First-principles data

## tetragonal Rb2Li8Ca7B54F8 [No. 99]
r2SCAN+rVV10 results
enthalpy of formation: -0.93 eV per atom

## tetragonal Al2Sn2O5 [No. 139]
r2SCAN+rVV10 results
enthalpy of formation: -2.35 eV per atom